{"formula": "Al7O3N5(0001) surface", "sg": "R3m", "xc": "r2SCAN meta-GGA", "remark": "may be polar", "E_surf [J/m²]": 2.28}